Relaxed structures from a DFT study of Mn on Ga's site next to interstitial N in GaN (P63mc)

They can include metastable forms and reference structures, such as a clean host or a free molecule. Learned potentials proposed many of the starting structures, and made any amorphous part.

A periodic cell (Ga149MnN151, charge +1, net moment 2 μB), relaxed in HSE06:
301
Lattice="15.9242 0 0 -7.9621 13.7908 0 0 0 15.534" pbc="T T T"
Ga 12.739 1.841 0
Ga -3.185 7.356 0.001
Ga -4.778 10.114 0
Ga -1.596 10.114 0.007
Ga 1.589 10.115 0
Ga 7.965 10.115 0.001
Ga -3.187 12.871 -0.001
Ga -0.004 12.874 0.004
Ga 3.185 12.877 0.007
Ga 6.372 12.873 0.004
N 0 1.834 1.949
N 3.185 1.832 1.946
N 6.372 1.829 1.943
N 1.593 4.583 1.937
N 4.783 4.574 1.923
N 7.967 4.594 1.943
N -0.004 7.355 1.948
N 6.388 7.357 1.931
N 9.562 7.355 1.949
N 9.557 1.837 1.95
N 12.741 1.838 1.953
N -1.589 4.597 1.953
N 11.151 4.596 1.951
N 3.19 7.345 1.963
N -3.18 7.353 1.955
N -4.775 10.111 1.954
N -1.588 10.109 1.961
N 1.592 10.11 1.959
N 4.778 10.111 1.955
N 7.963 10.111 1.954
N -6.369 12.867 1.951
N -3.184 12.866 1.951
N 0 12.868 1.955
N 3.186 12.871 1.959
N 6.37 12.868 1.956
Ga 1.574 6.415 2.549
Ga 4.815 6.408 2.522
Ga 1.592 0.914 2.583
Ga 4.779 0.914 2.581
Ga 7.966 0.917 2.582
Ga 11.149 0.921 2.588
Ga 14.332 0.918 2.585
Ga -0.002 3.669 2.583
Ga 3.188 3.668 2.573
Ga 6.381 3.664 2.57
Ga 9.56 3.675 2.583
Ga 12.741 3.676 2.586
Ga -1.593 6.433 2.59
Ga 7.975 6.431 2.577
Ga 11.152 6.434 2.585
Ga -3.184 9.192 2.59
Ga 0.001 9.191 2.595
Ga 3.186 9.201 2.574
Ga 6.373 9.191 2.582
Ga 9.557 9.192 2.586
Ga -4.777 11.949 2.586
Ga 7.964 11.95 2.588
Ga -1.592 11.95 2.589
Ga 1.593 11.955 2.588
Ga 4.778 11.953 2.589
N 1.592 0.913 4.537
N 4.781 0.911 4.535
N 7.971 0.914 4.533
N 11.15 0.919 4.542
N 14.33 0.915 4.538
N -0.001 3.668 4.538
N 3.193 3.668 4.531
N 6.391 3.657 4.523
N 9.564 3.674 4.536
N 12.744 3.677 4.539
N 1.579 6.407 4.514
N 4.843 6.387 4.469
N 7.98 6.429 4.532
N 11.157 6.434 4.539
N -3.182 9.191 4.545
N 6.366 9.187 4.543
N 9.555 9.192 4.541
N -4.777 11.947 4.54
N -1.589 11.946 4.543
N 1.597 11.949 4.541
N 4.774 11.944 4.546
N 7.961 11.946 4.541
N -1.581 6.435 4.553
N 0.009 9.184 4.562
N 3.185 9.17 4.558
Ga 3.231 7.285 4.918
Ga 4.802 4.558 5.149
Ga -0.001 1.827 5.174
Ga 3.187 1.823 5.17
Ga 6.378 1.823 5.166
Ga 9.558 1.838 5.174
Ga 12.742 1.838 5.175
Ga -1.591 4.59 5.179
Ga 1.596 4.564 5.172
Ga 7.973 4.589 5.167
Ga 11.153 4.596 5.174
Ga 0.008 7.348 5.177
Ga 6.393 7.347 5.152
Ga -3.181 7.354 5.179
Ga 9.567 7.353 5.17
Ga -4.777 10.111 5.176
Ga -1.594 10.112 5.183
Ga 1.591 10.122 5.19
Ga 4.779 10.109 5.177
Ga 7.964 10.11 5.176
Ga -6.369 12.865 5.175
Ga -3.185 12.865 5.174
Ga -0.001 12.872 5.171
Ga 3.185 12.875 5.178
Ga 6.372 12.869 5.17
N 3.318 6.873 6.879
N -0.007 1.82 7.125
N 3.185 1.817 7.122
N 6.372 1.816 7.119
N 9.554 1.844 7.129
N 12.741 1.842 7.129
N 1.565 4.527 7.132
N 4.821 4.506 7.106
N -1.598 4.591 7.132
N 7.969 4.594 7.124
N 11.149 4.6 7.128
N -3.184 7.356 7.132
N 6.397 7.354 7.114
N 9.567 7.359 7.124
N -4.78 10.11 7.13
N -1.597 10.113 7.136
N 7.952 10.108 7.132
N 1.532 10.235 7.141
N 4.786 10.15 7.139
N -6.372 12.863 7.128
N -3.192 12.863 7.127
N -0.032 12.906 7.123
N 3.185 12.889 7.137
N 6.381 12.882 7.124
N -0.015 7.35 7.183
N 2.688 7.793 7.509
Mn 1.547 6.383 7.742
Ga 1.588 0.909 7.762
Ga 4.777 0.907 7.762
Ga 7.959 0.934 7.769
Ga 11.149 0.939 7.77
Ga 14.33 0.923 7.768
Ga -0.025 3.646 7.771
Ga 3.19 3.649 7.753
Ga 6.407 3.626 7.764
Ga 9.563 3.68 7.764
Ga 12.734 3.676 7.768
Ga 4.97 6.28 7.78
Ga -1.621 6.417 7.786
Ga 8 6.432 7.762
Ga 11.151 6.436 7.767
Ga -3.19 9.195 7.77
Ga -0.003 9.223 7.79
Ga 6.366 9.195 7.779
Ga 9.553 9.196 7.765
Ga -4.781 11.948 7.766
Ga 7.964 11.95 7.767
Ga -1.602 11.957 7.768
Ga 4.8 12.009 7.774
Ga 1.55 12.05 7.78
Ga 3.151 9.581 7.91
N 1.588 0.919 9.715
N 4.775 0.922 9.715
N 7.957 0.933 9.721
N 11.144 0.931 9.722
N 14.327 0.924 9.72
N -0.017 3.67 9.72
N 3.179 3.68 9.706
N 6.365 3.683 9.715
N 9.551 3.684 9.717
N 12.733 3.681 9.72
N -1.61 6.436 9.73
N 1.545 6.437 9.672
N 4.764 6.444 9.688
N 7.953 6.441 9.713
N 11.139 6.439 9.719
N -3.19 9.197 9.722
N -0.002 9.211 9.735
N 6.36 9.202 9.726
N 9.55 9.196 9.717
N -4.781 11.953 9.719
N -1.596 11.96 9.722
N 1.581 11.983 9.732
N 4.777 11.972 9.726
N 7.958 11.954 9.72
N 3.18 9.282 9.802
Ga 3.18 1.835 10.349
Ga 1.575 4.579 10.337
Ga 3.167 7.393 10.31
Ga -0.004 1.833 10.359
Ga 6.363 1.842 10.358
Ga 9.551 1.848 10.359
Ga 12.737 1.845 10.36
Ga -1.603 4.595 10.362
Ga 4.767 4.592 10.354
Ga 7.96 4.6 10.353
Ga 11.143 4.601 10.357
Ga -3.2 7.361 10.363
Ga -0.034 7.372 10.358
Ga 6.368 7.365 10.359
Ga 9.55 7.359 10.356
Ga -4.782 10.117 10.357
Ga -1.607 10.125 10.364
Ga 7.965 10.118 10.358
Ga 1.557 10.16 10.41
Ga 4.803 10.152 10.406
Ga -6.372 12.872 10.355
Ga -3.192 12.875 10.357
Ga -0.015 12.892 10.369
Ga 3.182 12.89 10.368
Ga 6.374 12.884 10.364
N -0.001 1.841 12.309
N 3.181 1.841 12.3
N 6.364 1.843 12.307
N 9.552 1.843 12.31
N 12.738 1.843 12.311
N -1.597 4.6 12.31
N 1.587 4.607 12.288
N 4.772 4.603 12.299
N 7.96 4.6 12.302
N 11.145 4.601 12.309
N -3.19 7.359 12.313
N -0.005 7.362 12.306
N 3.174 7.363 12.27
N 6.362 7.359 12.304
N 9.551 7.358 12.306
N -4.781 10.115 12.309
N -1.599 10.118 12.314
N 1.579 10.128 12.342
N 4.783 10.125 12.34
N 7.961 10.116 12.308
N -6.372 12.873 12.307
N -3.189 12.874 12.308
N -0.007 12.879 12.318
N 3.183 12.877 12.318
N 6.369 12.876 12.314
Ga 1.59 0.92 12.942
Ga 4.773 0.921 12.942
Ga 7.958 0.927 12.948
Ga 11.145 0.927 12.949
Ga 14.33 0.924 12.949
Ga -0.005 3.68 12.938
Ga 3.179 3.678 12.93
Ga 6.369 3.681 12.936
Ga 9.553 3.681 12.943
Ga 12.735 3.68 12.947
Ga -1.6 6.437 12.945
Ga 1.588 6.442 12.934
Ga 4.766 6.442 12.931
Ga 7.961 6.437 12.939
Ga 11.143 6.438 12.946
Ga -3.191 9.197 12.95
Ga 3.18 9.201 12.943
Ga 9.553 9.196 12.946
Ga -4.781 11.954 12.945
Ga 7.961 11.955 12.948
Ga -0.013 9.2 12.957
Ga 6.375 9.198 12.953
Ga -1.599 11.957 12.951
Ga 1.587 11.97 12.964
Ga 4.777 11.967 12.962
N 1.591 0.918 14.894
N 4.776 0.918 14.893
N 7.963 0.92 14.898
N 11.147 0.922 14.9
N 14.331 0.92 14.9
N -0.002 3.678 14.89
N 3.181 3.674 14.88
N 6.372 3.676 14.885
N 9.556 3.679 14.894
N 12.74 3.679 14.899
N -1.594 6.436 14.896
N 1.592 6.437 14.89
N 4.774 6.437 14.887
N 7.965 6.435 14.888
N 11.148 6.437 14.898
N -3.185 9.194 14.902
N -0.004 9.195 14.905
N 3.183 9.192 14.899
N 6.371 9.197 14.9
N 9.554 9.195 14.897
N -4.779 11.951 14.897
N -1.594 11.952 14.902
N 1.592 11.956 14.911
N 4.776 11.956 14.91
N 7.961 11.952 14.899
Ga 0 1.838 15.529
Ga 3.183 1.836 15.526
Ga 6.369 1.837 15.526
Ga 9.555 1.841 15.532
Ga -1.593 4.597 15.531
Ga 1.591 4.591 15.517
Ga 4.777 4.588 15.507
Ga 7.964 4.596 15.524
Ga 11.147 4.598 15.532
Ga -0.005 7.356 15.527
Ga 3.183 7.354 15.529
Ga 6.377 7.356 15.515
Ga 9.556 7.356 15.53
Ga 4.778 10.115 15.531
Ga -6.37 12.871 15.532

A periodic cell (Ga149MnN151, net moment 3 μB), relaxed in HSE06:
301
Lattice="15.9242 0 0 -7.9621 13.7908 0 0 0 15.534" pbc="T T T"
N 0.573 1.507 1.619
N 6.408 1.846 1.946
N 9.524 1.85 1.947
N 12.62 1.86 1.949
N -1.671 4.688 1.949
N -3.211 7.375 1.947
N -4.765 10.076 1.946
N 3.308 1.824 1.952
N -0.514 2.135 1.952
N 1.574 4.584 1.958
N 4.766 4.595 1.955
N 7.948 4.606 1.952
N 11.116 4.614 1.951
N -0.001 7.356 1.953
N 3.186 7.354 1.952
N 6.363 7.358 1.953
N 9.539 7.361 1.952
N -1.585 10.104 1.952
N 1.598 10.11 1.951
N 4.778 10.112 1.952
N 7.957 10.122 1.955
N -6.296 12.772 1.952
N -3.158 12.855 1.954
N 0.011 12.868 1.952
N 3.183 12.871 1.953
N 6.371 12.892 1.958
Ga 4.868 0.904 2.593
Ga 7.968 0.914 2.591
Ga 11.079 0.919 2.592
Ga 3.182 3.661 2.59
Ga 6.365 3.68 2.586
Ga 9.536 3.685 2.586
Ga 12.7 3.699 2.584
Ga 1.598 6.443 2.585
Ga 4.776 6.434 2.587
Ga 7.953 6.44 2.588
Ga 11.131 6.448 2.586
Ga -1.627 6.494 2.592
Ga -3.178 9.19 2.591
Ga 0.009 9.192 2.587
Ga 3.187 9.192 2.588
Ga 6.37 9.195 2.587
Ga 9.549 9.195 2.586
Ga -4.719 11.88 2.593
Ga -1.569 11.938 2.588
Ga 1.597 11.944 2.587
Ga 4.773 11.942 2.585
Ga 7.974 11.962 2.59
Ga 1.917 0.731 2.675
Ga 14.105 0.885 2.65
Ga -0.085 3.89 2.65
N 4.791 0.911 4.548
N 7.963 0.915 4.545
N 11.134 0.918 4.547
N 3.181 3.672 4.544
N 6.367 3.675 4.541
N 9.547 3.678 4.542
N 12.73 3.682 4.543
N -1.598 6.447 4.547
N 1.593 6.436 4.54
N 4.776 6.435 4.541
N 7.958 6.437 4.542
N 11.142 6.441 4.542
N -3.181 9.195 4.545
N 0.004 9.192 4.542
N 3.186 9.192 4.541
N 6.369 9.195 4.541
N 9.555 9.197 4.541
N -4.764 11.943 4.548
N -1.583 11.946 4.543
N 1.595 11.948 4.542
N 4.777 11.951 4.54
N 7.964 11.957 4.544
N 1.615 0.905 4.554
N 14.305 0.914 4.565
N -0.009 3.702 4.565
Ga -0.005 1.841 5.147
Ga 3.209 1.844 5.199
Ga 6.378 1.839 5.186
Ga 9.547 1.842 5.185
Ga 12.714 1.851 5.198
Ga -1.616 4.612 5.198
Ga 1.6 4.604 5.19
Ga 4.778 4.598 5.176
Ga 7.957 4.6 5.178
Ga 11.135 4.603 5.178
Ga -3.192 7.359 5.185
Ga 0 7.356 5.18
Ga 3.185 7.356 5.178
Ga 6.367 7.356 5.178
Ga 9.549 7.357 5.178
Ga -4.774 10.105 5.186
Ga -1.587 10.109 5.181
Ga 1.595 10.111 5.179
Ga 4.776 10.111 5.178
Ga 7.961 10.111 5.176
Ga -6.363 12.846 5.199
Ga -3.172 12.863 5.184
Ga 0.005 12.868 5.181
Ga 3.183 12.87 5.18
Ga 6.367 12.86 5.19
N 0.002 1.837 7.105
N 3.19 1.838 7.138
N 6.372 1.839 7.135
N 9.552 1.841 7.135
N 12.733 1.842 7.14
N -1.599 4.6 7.14
N 1.594 4.597 7.135
N 4.777 4.597 7.128
N 7.959 4.598 7.131
N 11.141 4.6 7.129
N -3.188 7.355 7.135
N 0 7.354 7.131
N 3.184 7.355 7.13
N 6.367 7.356 7.131
N 9.551 7.356 7.131
N -4.777 10.11 7.135
N -1.591 10.111 7.133
N 1.594 10.112 7.131
N 4.777 10.113 7.13
N 7.961 10.112 7.128
N -6.367 12.866 7.138
N -3.18 12.868 7.134
N 0.003 12.87 7.133
N 3.185 12.871 7.131
N 6.37 12.869 7.135
Ga 1.591 0.92 7.763
Ga 4.784 0.915 7.771
Ga 7.963 0.918 7.771
Ga 11.142 0.917 7.771
Ga 14.333 0.921 7.76
Ga -0.002 3.675 7.76
Ga 3.188 3.68 7.77
Ga 6.369 3.679 7.769
Ga 9.55 3.68 7.769
Ga 12.73 3.682 7.773
Ga -1.594 6.44 7.771
Ga 1.592 6.438 7.77
Ga 4.776 6.436 7.768
Ga 7.959 6.437 7.768
Ga 11.142 6.437 7.769
Ga -3.183 9.193 7.771
Ga 0.002 9.192 7.769
Ga 3.186 9.193 7.769
Ga 6.369 9.194 7.768
Ga 9.552 9.193 7.769
Ga -4.771 11.947 7.771
Ga -1.588 11.949 7.77
Ga 1.594 11.95 7.769
Ga 7.961 11.947 7.77
Ga 4.775 11.95 7.77
N 1.592 0.919 9.712
N 4.782 0.916 9.718
N 7.962 0.918 9.721
N 11.144 0.917 9.719
N 14.331 0.92 9.711
N -0.002 3.677 9.711
N 3.187 3.678 9.715
N 6.368 3.678 9.72
N 9.552 3.679 9.72
N 12.734 3.68 9.717
N -1.593 6.439 9.719
N 1.592 6.437 9.718
N 4.777 6.435 9.72
N 7.96 6.436 9.72
N 11.144 6.436 9.72
N -3.184 9.193 9.721
N 0.002 9.192 9.72
N 3.186 9.193 9.72
N 6.369 9.194 9.72
N 9.553 9.194 9.72
N -4.773 11.949 9.718
N -1.589 11.949 9.72
N 7.962 11.949 9.715
N 1.594 11.95 9.72
N 4.776 11.95 9.718
Ga 3.189 1.839 10.347
Ga 12.737 1.84 10.349
Ga -1.596 4.598 10.349
Ga -6.369 12.867 10.347
Ga -0.002 1.839 10.354
Ga 6.371 1.839 10.356
Ga 9.554 1.84 10.356
Ga 1.593 4.596 10.35
Ga 4.776 4.597 10.359
Ga 7.96 4.598 10.357
Ga 11.143 4.598 10.359
Ga -3.187 7.354 10.356
Ga 0.001 7.354 10.358
Ga 3.184 7.354 10.358
Ga 6.368 7.355 10.357
Ga 9.552 7.356 10.357
Ga -4.777 10.111 10.356
Ga -1.59 10.111 10.357
Ga 1.594 10.112 10.357
Ga 4.777 10.113 10.358
Ga 7.961 10.113 10.359
Ga -3.182 12.869 10.356
Ga 0.002 12.87 10.357
Ga 3.186 12.871 10.358
Ga 6.37 12.87 10.35
N -0.001 1.839 12.301
N 3.197 1.841 12.291
N 6.373 1.839 12.306
N 9.552 1.841 12.306
N 12.73 1.844 12.294
N -1.602 4.601 12.294
N 1.598 4.598 12.296
N 4.776 4.596 12.31
N 7.959 4.598 12.308
N 11.142 4.599 12.309
N -3.188 7.355 12.306
N 0.001 7.353 12.309
N 3.185 7.354 12.309
N 6.367 7.356 12.309
N 9.551 7.356 12.308
N -4.777 10.109 12.306
N -1.59 10.111 12.307
N 1.594 10.112 12.309
N 4.777 10.113 12.309
N 7.961 10.114 12.31
N -6.366 12.859 12.291
N -3.18 12.868 12.306
N 0.003 12.869 12.307
N 3.187 12.871 12.309
N 6.371 12.865 12.296
Ga 1.604 0.912 12.914
Ga 4.781 0.917 12.94
Ga 7.964 0.918 12.941
Ga 11.145 0.921 12.942
Ga 14.319 0.916 12.934
Ga -0.004 3.689 12.934
Ga 3.181 3.673 12.943
Ga 6.368 3.677 12.944
Ga 9.551 3.678 12.944
Ga 12.737 3.678 12.942
Ga -1.595 6.435 12.943
Ga 1.593 6.431 12.946
Ga 4.776 6.434 12.945
Ga 7.959 6.437 12.944
Ga 11.144 6.437 12.944
Ga -3.183 9.192 12.941
Ga 0.002 9.191 12.944
Ga 3.186 9.192 12.944
Ga 6.37 9.194 12.945
Ga 9.554 9.195 12.944
Ga -4.774 11.949 12.94
Ga -1.589 11.949 12.943
Ga 1.596 11.951 12.944
Ga 4.781 11.953 12.946
Ga 7.964 11.956 12.943
N 1.667 0.876 14.831
N 4.801 0.911 14.891
N 7.964 0.915 14.891
N 11.127 0.919 14.892
N 14.264 0.893 14.855
N -0.012 3.749 14.855
N 3.182 3.671 14.902
N 6.366 3.678 14.898
N 9.546 3.681 14.896
N 12.728 3.683 14.898
N 1.598 6.441 14.901
N 4.777 6.433 14.899
N 7.958 6.437 14.896
N 11.139 6.441 14.896
N -1.603 6.452 14.892
N -3.18 9.194 14.891
N 0.004 9.192 14.897
N 3.187 9.192 14.897
N 6.371 9.194 14.899
N 9.552 9.196 14.898
N -4.758 11.934 14.891
N -1.582 11.945 14.896
N 1.596 11.948 14.897
N 4.775 11.943 14.901
N 7.966 11.957 14.902
Mn 0.029 1.821 15.493
Ga 3.198 1.821 15.519
Ga 6.38 1.837 15.525
Ga 9.547 1.841 15.527
Ga 12.729 1.838 15.522
Ga -1.598 4.605 15.522
Ga 1.576 4.59 15.52
Ga 4.771 4.593 15.532
Ga 7.956 4.6 15.531
Ga 11.138 4.601 15.53
Ga -3.191 7.36 15.527
Ga -0.003 7.351 15.527
Ga 3.186 7.355 15.529
Ga 6.367 7.356 15.532
Ga 9.548 7.358 15.531
Ga -4.772 10.104 15.525
Ga -1.588 10.108 15.529
Ga 1.595 10.111 15.53
Ga 4.777 10.112 15.529
Ga 7.961 10.12 15.532
Ga -6.349 12.868 15.519
Ga -3.174 12.865 15.527
Ga 0.006 12.869 15.529
Ga 3.186 12.875 15.527
Ga 6.367 12.888 15.52

A periodic cell (Ga149MnN151, charge -1, net moment 4 μB), relaxed in HSE06:
301
Lattice="15.9242 0 0 -7.9621 13.7908 0 0 0 15.534" pbc="T T T"
Ga 4.853 4.602 0.009
Ga 7.962 4.599 0.004
Ga 11.072 4.602 0.008
Ga 0 7.336 0.006
Ga -3.201 7.369 0.001
Ga 3.2 7.369 0.001
Ga 6.376 7.362 0.001
Ga 9.548 7.362 0.001
Ga -4.775 10.104 0.001
Ga -1.591 10.107 -0.002
Ga 1.59 10.107 -0.001
Ga 4.774 10.104 0.001
Ga 7.962 10.11 -0.001
Ga -6.358 12.842 0
Ga 6.357 12.843 0
Ga -1.803 4.651 0.066
Ga 1.804 4.651 0.067
N 3.189 1.842 1.95
N 12.734 1.842 1.95
N 0 1.848 2.002
N 6.373 1.839 1.955
N 9.551 1.839 1.955
N -1.617 4.619 1.989
N 1.617 4.619 1.99
N 4.794 4.603 1.965
N 7.962 4.601 1.959
N 11.13 4.603 1.965
N -3.191 7.36 1.957
N 0 7.355 1.96
N 3.191 7.361 1.957
N 6.373 7.358 1.956
N 9.551 7.358 1.956
N -4.778 10.111 1.956
N -1.593 10.112 1.954
N 1.593 10.112 1.954
N 4.777 10.111 1.956
N 7.962 10.111 1.954
N -6.368 12.863 1.958
N -3.184 12.869 1.951
N 0 12.869 1.953
N 3.183 12.869 1.951
N 6.367 12.863 1.958
Ga 1.577 0.93 2.57
Ga 4.774 0.919 2.581
Ga 7.962 0.917 2.588
Ga 11.15 0.919 2.58
Ga 14.346 0.93 2.57
Ga 0 3.668 2.567
Ga 3.202 3.67 2.6
Ga 6.376 3.675 2.597
Ga 9.548 3.675 2.597
Ga 12.722 3.67 2.6
Ga 4.782 6.439 2.593
Ga 7.962 6.438 2.593
Ga 11.142 6.439 2.593
Ga -1.597 6.45 2.607
Ga 1.597 6.451 2.608
Ga -3.188 9.198 2.591
Ga 0 9.196 2.588
Ga 3.187 9.198 2.592
Ga 6.371 9.197 2.59
Ga 9.553 9.197 2.59
Ga -4.779 11.954 2.588
Ga -1.594 11.952 2.586
Ga 1.593 11.952 2.586
Ga 4.779 11.954 2.588
Ga 7.962 11.955 2.586
N 1.6 0.916 4.542
N 4.781 0.918 4.538
N 7.962 0.918 4.543
N 11.142 0.918 4.538
N 14.323 0.916 4.542
N 0 3.693 4.539
N 6.373 3.676 4.549
N 9.551 3.676 4.548
N 12.732 3.678 4.55
N 4.779 6.439 4.546
N 7.962 6.436 4.546
N 11.144 6.439 4.546
N -3.185 9.197 4.544
N 0 9.199 4.542
N 3.185 9.197 4.544
N 6.369 9.194 4.544
N 9.554 9.194 4.544
N -4.774 11.95 4.542
N -1.592 11.952 4.541
N 1.591 11.952 4.541
N 4.774 11.95 4.542
N 7.962 11.95 4.542
N 3.192 3.678 4.55
N -1.595 6.447 4.554
N 1.595 6.447 4.555
Ga 0 1.841 5.149
Ga 3.186 1.834 5.172
Ga 6.369 1.836 5.178
Ga 9.554 1.836 5.178
Ga 12.738 1.834 5.172
Ga -1.592 4.599 5.172
Ga 1.592 4.599 5.172
Ga 4.781 4.598 5.18
Ga 7.962 4.597 5.183
Ga 11.143 4.598 5.179
Ga -3.19 7.36 5.182
Ga 0 7.362 5.182
Ga 3.189 7.36 5.182
Ga 6.371 7.357 5.181
Ga 9.553 7.357 5.181
Ga -4.778 10.116 5.178
Ga -1.593 10.115 5.179
Ga 1.592 10.115 5.179
Ga 4.778 10.116 5.178
Ga 7.962 10.116 5.177
Ga -6.369 12.874 5.17
Ga -3.185 12.872 5.175
Ga 0 12.871 5.177
Ga 3.184 12.872 5.175
Ga 6.369 12.874 5.17
N 0 1.838 7.114
N 3.189 1.838 7.124
N 6.37 1.838 7.131
N 9.553 1.838 7.131
N 12.734 1.838 7.124
N -1.596 4.6 7.126
N 1.595 4.6 7.126
N 4.782 4.6 7.13
N 7.962 4.598 7.134
N 11.142 4.6 7.129
N -3.19 7.359 7.131
N 0 7.362 7.129
N 3.189 7.359 7.131
N 6.37 7.356 7.133
N 9.553 7.356 7.133
N -4.778 10.113 7.131
N -1.593 10.114 7.132
N 1.592 10.114 7.132
N 4.777 10.113 7.131
N 7.962 10.111 7.13
N -6.369 12.867 7.124
N -3.184 12.871 7.129
N 0 12.871 7.131
N 3.183 12.871 7.129
N 6.368 12.867 7.124
Ga 1.593 0.918 7.75
Ga 14.33 0.918 7.75
Ga 4.776 0.919 7.767
Ga 7.962 0.919 7.768
Ga 11.147 0.919 7.767
Ga 0 3.674 7.752
Ga 3.188 3.676 7.756
Ga 6.369 3.677 7.768
Ga 9.554 3.677 7.768
Ga 12.735 3.676 7.755
Ga -1.594 6.44 7.757
Ga 1.593 6.44 7.757
Ga 4.778 6.436 7.769
Ga 7.962 6.437 7.769
Ga 11.145 6.436 7.769
Ga -3.186 9.196 7.769
Ga 0 9.196 7.77
Ga 3.185 9.195 7.769
Ga 6.37 9.195 7.768
Ga 9.554 9.195 7.768
Ga -4.778 11.953 7.764
Ga -1.594 11.953 7.768
Ga 1.593 11.953 7.768
Ga 4.777 11.953 7.764
Ga 7.962 11.952 7.761
N 1.601 0.912 9.698
N 4.778 0.918 9.718
N 7.962 0.918 9.72
N 11.145 0.918 9.718
N 14.323 0.912 9.698
N -0.001 3.673 9.703
N 3.192 3.676 9.702
N 6.37 3.677 9.719
N 9.553 3.677 9.718
N 12.731 3.676 9.701
N -1.593 6.448 9.703
N 1.592 6.448 9.703
N 4.777 6.436 9.719
N 7.962 6.436 9.72
N 11.146 6.436 9.719
N -3.185 9.195 9.721
N 0 9.196 9.722
N 3.184 9.194 9.721
N 6.369 9.193 9.719
N 9.554 9.193 9.719
N -4.774 11.949 9.714
N 4.773 11.949 9.714
N 7.962 11.949 9.711
N -1.593 11.952 9.721
N 1.592 11.952 9.721
Ga -0.001 1.817 10.325
Ga -1.602 4.604 10.322
Ga 1.601 4.604 10.323
Ga 3.182 1.841 10.353
Ga 6.368 1.838 10.357
Ga 9.555 1.838 10.357
Ga 12.741 1.841 10.353
Ga 4.776 4.595 10.357
Ga 7.962 4.596 10.355
Ga 11.147 4.595 10.357
Ga -3.185 7.355 10.356
Ga -0.001 7.354 10.355
Ga 3.184 7.354 10.356
Ga 6.369 7.355 10.358
Ga 9.554 7.355 10.357
Ga -4.778 10.113 10.356
Ga -1.593 10.114 10.359
Ga 1.592 10.114 10.359
Ga 4.777 10.113 10.356
Ga 7.962 10.114 10.356
Ga -6.369 12.868 10.35
Ga -3.187 12.872 10.358
Ga 0 12.871 10.358
Ga 3.186 12.872 10.358
Ga 6.368 12.868 10.35
N -0.001 1.783 12.258
N 3.188 1.845 12.3
N 6.371 1.838 12.307
N 9.552 1.838 12.307
N 12.736 1.845 12.3
N -1.607 4.617 12.251
N 1.604 4.616 12.252
N 4.779 4.597 12.304
N 7.961 4.598 12.304
N 11.144 4.597 12.304
N -3.187 7.355 12.309
N -0.001 7.354 12.311
N 3.186 7.355 12.309
N 6.37 7.354 12.309
N 9.553 7.354 12.309
N -4.776 10.108 12.306
N -1.592 10.112 12.311
N 1.591 10.112 12.311
N 4.775 10.108 12.306
N 7.962 10.108 12.306
N -6.367 12.855 12.293
N -3.186 12.87 12.309
N 0 12.869 12.309
N 3.185 12.87 12.309
N 6.366 12.854 12.293
Ga -0.002 3.628 12.822
Ga 4.773 0.923 12.949
Ga 7.962 0.919 12.946
Ga 11.15 0.923 12.949
Ga 6.369 3.677 12.942
Ga 9.554 3.677 12.942
Ga -1.594 6.423 12.938
Ga 1.592 6.423 12.938
Ga 4.778 6.431 12.945
Ga 7.962 6.434 12.944
Ga 11.145 6.431 12.945
Ga -3.186 9.191 12.943
Ga 0 9.189 12.948
Ga 3.185 9.191 12.943
Ga 6.369 9.193 12.944
Ga 9.554 9.193 12.944
Ga -4.78 11.948 12.947
Ga 4.779 11.948 12.947
Ga -1.594 11.952 12.946
Ga 1.593 11.952 12.946
Ga 7.962 11.953 12.942
Ga 1.603 0.909 12.953
Ga 14.32 0.909 12.953
Ga 3.169 3.681 12.957
Ga 12.753 3.682 12.956
N -0.7 3.46 14.708
N 0.704 3.457 14.712
N 1.686 0.818 14.872
N 14.238 0.818 14.871
N 4.8 0.909 14.898
N 7.962 0.909 14.898
N 11.123 0.909 14.898
N 3.328 3.678 14.901
N 6.408 3.67 14.893
N 9.517 3.67 14.893
N 12.598 3.678 14.901
N -1.613 6.448 14.901
N 1.613 6.448 14.901
N 4.791 6.442 14.902
N 7.962 6.437 14.899
N 11.132 6.442 14.901
N -3.184 9.193 14.896
N 0 9.18 14.902
N 3.183 9.193 14.896
N 6.37 9.192 14.898
N 9.554 9.192 14.898
N -4.76 11.919 14.897
N -1.588 11.942 14.899
N 1.588 11.942 14.899
N 4.759 11.919 14.897
N 7.962 11.932 14.895
Mn -0.001 1.823 15.412
Ga 3.182 1.83 15.518
Ga 6.375 1.833 15.532
Ga 9.548 1.833 15.532
Ga 12.741 1.831 15.518
Ga -3.185 12.866 15.528
Ga 0 12.866 15.532
Ga 3.185 12.866 15.527
